First-principles data

CuGePt14(0001) surface (space group R3m) | PBEsol | surface energy 1.60 J/m2
HgMoTe2 (space group P-6m2), (0001) surface | r2SCAN+rVV10 | surface energy 0.23 J/m2